DFT results

ordered Ba$_{0.25}$Sr$_{0.75}$SnO$_3$ (Pm)
functional: r²SCAN
magnetization M: 0.00 Bohr magnetons per atom

Pd5Sn (Cmme)
functional: RPBE
RPBE-calculated hydrogen adsorption energy ΔE_H*: -0.40 eV

BiSb$_3$Se$_6$ (P2$_1$/m), (10$\bar{1}$) face
functional: r2SCAN+rVV10
surface energy per unit area: 0.34 J/m²

HgBeS2 (I-42d)
functional: HSE06
calculated band gap: 2.49 eV

Ag$_4$In (I4/m)
functional: r²SCAN
ρ: 10.00 g cm⁻³
decomposition energy ΔE$_d$ (compound minus competing phases): 2 meV/atom
crystal binding energy relative to isolated atoms: 2.82 eV/atom
density of states at the Fermi level: 0.27 per eV per atom

YIr$_3$ (R$\bar{3}$m), (11$\bar{2}$6) face
functional: r²SCAN
work function φ: 4.35 eV

RbAuO2 (Cmcm)
functional: r²SCAN
formation enthalpy: -0.89 eV/atom

spinel Y$_2$ZnSe$_4$
functional: r2SCAN+rVV10
formation enthalpy: -1.75 eV/atom

HoSc$_2$Fe$_9$ (R$\bar{3}$m), (0001) face
functional: r²SCAN
surface energy per unit area: 2.15 J/m²

Lu$_{11}$Y$_{12}$PdO$_{24}$(O$_2$)$_{12}$ (Cm)
functional: r²SCAN
ρ: 7.15 g cm⁻³
decomposition energy ΔE$_d$ (compound minus competing phases): 58 meV/atom
crystal binding energy relative to isolated atoms: 6.36 eV/atom

Na$_2$ZnS$_2$ (Ibam)
functional: r²SCAN
self-trapped hole level depth: 1.02 eV
self-trapping energy E$_{ST}$ of a hole: 0.22 eV

V$_3$W (Cmmm), (001) face
functional: the study of adsorption in HSE06 (starting from r2SCAN's structures)
energy of adsorption of CO from the Heyd–Scuseria–Ernzerhof (HSE06) functional: -3.538 eV

Pt$_4$Cu$_5$ (I4/mmm), (301) face, slab: large
functional: RPBE
RPBE-calculated carbon adsorption energy ΔE_C*: 2.034 eV
ΔE_CH$_3$* (RPBE): 0.65 eV
relative adsorption energy E$_{ad}$(C) − E$_{ad}$(CH$_3$) at the RPBE level: 1.38 eV

Lu2ZrO5 (Pnma)
functional: HSE06
calculated band gap: 4.70 eV

Cu$_2$HgSnTeSe$_3$ (Cm)
functional: the study of doping limits (r2SCAN, against HSE06's band edges)
E$_C$ − E$_F$ at the n-type doping limit: -0.36 eV
p-type Fermi-level pinning energy above the valence-band maximum: -0.05 eV

Ta$_5$W (C2/m)
functional: r²SCAN
formation enthalpy: -0.04 eV/atom

InSiS$_3$ (P$\bar{3}$1m)
functional: optB86b-vdW
formation enthalpy: -0.63 eV/atom

MgGa2GeN4 (I-42m), interstitial Pd
functional: the study of a defect (r2SCAN, against HSE06's band edges)
formation energy of the defect with the Fermi level at mid-gap, under growth conditions that favour it: 6.29 eV
formation energy of the interstitial with the Fermi level at midgap, referenced to the pure element: 5.26 eV

MnIn$_{17}$Al$_{18}$P$_{36}$ (Pm)
functional: PBEsol
elastic shear modulus: 33 GPa
tensile modulus: 88 GPa

ScWSi (P$\bar{6}$2m), (10$\bar{1}$0) face
functional: r²SCAN
work function φ: 3.53 eV

NiSO4 (Cmcm)
functional: r2SCAN+U (on a learned potential's structures, which DFT didn't relax again where its forces were small, with any size correction from that potential's own relaxations)
lowest energy barrier for long-range migration of interstitial Cu: 1.488 eV

Ag$_4$Ta$_7$(PF$_6$)F$_{42}$ (P1)
functional: r2SCAN+D4
ρ: 5.14 g cm⁻³
decomposition energy ΔE$_d$ (compound minus competing phases): 3 meV/atom

SrP3 (C2/m)
functional: r²SCAN
ρ: 3.32 g cm⁻³
decomposition energy ΔE$_d$ (compound minus competing phases): -29 meV/atom
crystal binding energy relative to isolated atoms: 3.78 eV/atom

ordered Mg$_{0.25}$Cd$_{0.75}$Te (I$\bar{4}$2m)
functional: r2SCAN+rVV10
elastic shear modulus: 13 GPa
tensile modulus: 36 GPa